Computed values

r2SCANh, of the electrons alone, at long wavelengths predicts that CdTa2O6 (R3) has a n_max − n_min of 0.032 and an optical index n of 2.185.
DFT (r2SCAN) predicts that CaSnO3 (R-3) has a ΔEf of -2.49 eV/atom.